r2SCAN run on ferrous disulfide (#58), with the lattice vectors of FeSe2 finished: electron effective mass = 1.76 electron masses
PBEsol run on tungstia (#221) (remark: doubtful) finished: electron effective mass = 0.23 electron masses; vs lab value: WO3 (P21/c): electron mass 0.9 m_e (298 K, approximate value)